{"compound": "interstitial H near the interface of SiO₂ on Si₀.₇₅Ge₀.₂₅(110) strained to Si", "system": "in Si₀.₇₅Ge₀.₂₅, 8.5 Å from interface 2, bonds to 2 Si in charge state +1, to 1 Si in charge state -1", "method": "r²SCAN", "remark": "one site in one model; a metastable level in HSE06; the same calculation in HSE06 missed its lab check", "(+1/0) charge transition level above the VBM of Si₀.₇₅Ge₀.₂₅ [eV]": 0.46, "(0/-1) charge transition level above the VBM of Si₀.₇₅Ge₀.₂₅ [eV]": 0.08}
{"compound": "Si_DB–S complex (Si back-bonded to Ge, O and Si) close to the interface of the HfO₂/SiO₂ bilayer with Si₀.₇₅Ge₀.₂₅(001) fully strained to Si", "system": "depth 0.6 Å in Si₀.₇₅Ge₀.₂₅ from interface 1, upper Si₀.₇₅Ge₀.₂₅(001)/SiO₂ interface", "method": "TASK", "remark": "one site in one model; a lower structure may be missing; the passivant also bonds to other atoms; the defect moves or rebonds away from this site; the same calculation in HSE06 missed its lab check", "(+1/-1) charge transition level above the VBM of Si₀.₇₅Ge₀.₂₅ [eV]": 0.08}